{"formula": "B6P5Sb", "sg": "Cm", "case": "neutral Cu interstitial, 48-atom cell, from the pure elements", "xc": "PBEsol", "defect formation energy [eV]": 3.69}
{"formula": "YRh4NiGa2", "sg": "P4/mmm", "case": "neutral Ga vacancy (8-fold site), 32-atom cell, from the pure elements", "xc": "PBEsol", "defect formation energy [eV]": 3.69}
{"formula": "NaAgGa2S4", "sg": "I-4", "case": "neutral S-on-Ag antisite, 32-atom cell, from the pure elements", "xc": "WC", "remark": "doubtful: it includes the strain energy of another functional's geometry", "defect formation energy [eV]": 1.66}
{"formula": "Pt7 Rh2", "sg": "#162", "case": "neutral V_Pt defect (next to 10 Pt and 2 Rh), Rh-rich case, periodic cell with 27 atoms", "xc": "HSE06", "remark": "doubtful: it includes the strain energy of another functional's geometry", "defect formation energy [eV]": 0.65}
{"formula": "Sc4 Si1 Te3", "sg": "#13", "case": "neutral Sc_Te defect (site 2 of 3), 32 atoms per supercell, pure elements as reference", "xc": "PBEsol", "defect formation energy [eV]": 4.40}
{"formula": "Si5C3", "sg": "P3m1", "case": "neutral C vacancy (site 2 of 3), 32-atom cell, Si-rich", "xc": "optB88-vdW", "remark": "doubtful: it includes the strain energy of another functional's geometry", "defect formation energy [eV]": -1.10}
{"formula": "As7 Ga8 P1", "sg": "#42", "case": "neutral As_Ga defect (site 2 of 4), 32 atoms per supercell, pure elements as reference", "xc": "optPBE-vdW", "remark": "doubtful: it includes the strain energy of another functional's geometry", "defect formation energy [eV]": 2.25}
{"formula": "Al1 Ru4 Ta1 Ti2", "sg": "#160", "case": "neutral V_Ta defect, 32 atoms per supercell, pure elements as reference", "xc": "vdW-DF-cx", "remark": "doubtful: it includes the strain energy of another functional's geometry", "defect formation energy [eV]": 4.73}
{"formula": "As2 Ga7 P3 Sb2", "sg": "#8", "case": "neutral Sb_P defect (site 2 of 3), 42 atoms per supercell, pure elements as reference", "xc": "HSE06", "remark": "doubtful: it includes the strain energy of another functional's geometry", "defect formation energy [eV]": 0.50}
{"formula": "Ag1 Pt3 Zn2", "sg": "#123", "case": "neutral V_Zn defect, 24 atoms per supercell, pure elements as reference", "xc": "r²SCAN", "defect formation energy [eV]": 2.24}
{"formula": "Pt4 Si4 Ti3", "sg": "#12", "case": "neutral Pt_i defect, 33 atoms per supercell, pure elements as reference", "xc": "PET-OMAD-S (machine-learned potential)", "defect formation energy [eV]": 0.99}
{"formula": "Bi1 Sc1 Te3", "case": "neutral Sc_Bi defect in a sheet, 35 atoms per supercell, pure elements as reference", "xc": "SevenNet-l3i5 (machine-learned potential)", "defect formation energy [eV]": -2.39}
{"formula": "Au2 Bi1 Cu4 Sn5", "sg": "#156", "case": "neutral V_Cu defect (next to 3 Bi, 2 Cu and 3 Sn), 36 atoms per supercell, pure elements as reference", "xc": "SOGGA", "remark": "doubtful: it includes the strain energy of another functional's geometry", "defect formation energy [eV]": 0.34}
{"formula": "Co1 Fe1 Ti1 V1", "sg": "#216", "case": "neutral v_Fe defect, 32 atoms per supercell, pure elements as reference", "xc": "r²SCAN", "remark": "doubtful", "defect formation energy [eV]": 1.41}
{"formula": "Ga2 In3 N5", "sg": "#44", "case": "neutral V_In defect (site 1 of 2), 30 atoms per supercell, pure elements as reference", "xc": "r²SCAN", "defect formation energy [eV]": 6.10}
{"formula": "Na2 Nb1 S4 V1", "sg": "#187", "case": "neutral S_Na defect, 32 atoms per supercell, pure elements as reference", "xc": "r²SCAN", "remark": "doubtful: the reference from which the result counts may be unsound", "defect formation energy [eV]": 1.91}
{"formula": "W7MoN8", "sg": "P2", "case": "neutral W vacancy (site 3 of 4), 32-atom cell, from the pure elements", "xc": "optB88-vdW", "remark": "doubtful: it includes the strain energy of another functional's geometry", "defect formation energy [eV]": -2.42}
{"formula": "Fe1 H6 Mg1 Rb2", "sg": "#164", "case": "neutral Fe_i defect, 60 atoms per supercell, pure elements as reference", "xc": "r²SCAN", "defect formation energy [eV]": 3.69}
{"formula": "Ba1 Pd1 Sn3", "sg": "#107", "case": "neutral Pd_i defect, 25 atoms per supercell, pure elements as reference", "xc": "r²SCAN", "defect formation energy [eV]": -0.10}
{"formula": "Ge2 S1 Sn2 Te3", "sg": "#6", "case": "neutral S_Te defect (next to 2 Ge and 1 Sn), 32 atoms per supercell, pure elements as reference", "xc": "PET-MAD-S 1.6 (machine-learned potential)", "remark": "doubtful: it includes the strain energy of another functional's geometry", "defect formation energy [eV]": -0.35}
{"formula": "Fe1 Sc2 Si1 Sn1", "sg": "#12", "case": "neutral Sn_Fe defect, 30 atoms per supercell, pure elements as reference", "xc": "r²SCAN", "remark": "doubtful: it includes the strain energy of another functional's geometry", "defect formation energy [eV]": 1.91}
{"formula": "Pb6 S2 Se3 Te1", "sg": "#164", "case": "neutral Te_S defect, 48 atoms per supercell, pure elements as reference", "xc": "AM05", "remark": "doubtful: it includes the strain energy of another functional's geometry", "defect formation energy [eV]": 0.32}
{"formula": "In1 P1 Sr1", "sg": "#156", "case": "neutral V_Sr defect, 27 atoms per supercell, pure elements as reference", "xc": "r²SCAN", "remark": "doubtful", "defect formation energy [eV]": 3.50}
{"formula": "Ge2 Si7 Sn1", "sg": "#1", "case": "neutral V_Ge defect (site 2 of 2), 30 atoms per supercell, pure elements as reference", "xc": "r²SCAN", "remark": "doubtful", "defect formation energy [eV]": 3.40}
{"formula": "Mo4S7Te", "sg": "Cm", "case": "neutral S vacancy (site 6 of 7), 24-atom cell, from the pure elements", "xc": "PET-OMat-S+D3(BJ) (machine-learned potential)", "defect formation energy [eV]": 3.35}
{"formula": "TaWMo6", "sg": "P4/mmm", "case": "neutral Ta-on-Mo antisite (site 3 of 3), 32-atom cell, from the pure elements", "xc": "PET-MAD-S 1.6 (machine-learned potential)", "defect formation energy [eV]": -0.13}
{"formula": "Y3NiGa3Sn2", "sg": "P31m", "case": "neutral Y-on-Ga antisite, 27-atom cell, from the pure elements", "xc": "r²SCAN+SOC", "remark": "doubtful: it includes the strain energy of another functional's geometry", "defect formation energy [eV]": 0.54}
{"formula": "N3 Ta2 W1", "sg": "#143", "case": "neutral V_Ta defect (6-fold site), 36 atoms per supercell, pure elements as reference", "xc": "PBEsol", "defect formation energy [eV]": 0.28}
{"formula": "RuTlTeO6", "sg": "P312", "case": "neutral Li interstitial, 27-atom cell, from the pure elements", "xc": "BEEF-vdW", "remark": "doubtful: it includes the strain energy of another functional's geometry", "defect formation energy [eV]": -2.57}
{"formula": "Au3 Cu1 Ga4 Sr2", "sg": "#21", "case": "neutral V_Au defect (4-fold site), 30 atoms per supercell, pure elements as reference", "xc": "PBEsol", "defect formation energy [eV]": 1.13}
{"formula": "Ge1 Si1 Sn2", "sg": "#122", "case": "neutral V_Ge defect, 32 atoms per supercell, pure elements as reference", "xc": "LAK", "remark": "doubtful: it includes the strain energy of another functional's geometry", "defect formation energy [eV]": 1.80}
{"formula": "In2GaAlP4", "sg": "Pc", "case": "neutral P vacancy (next to 1 Ga and 3 In), 32-atom cell, from the pure elements", "xc": "r²SCAN+D3(BJ)-ATM", "defect formation energy [eV]": 2.47}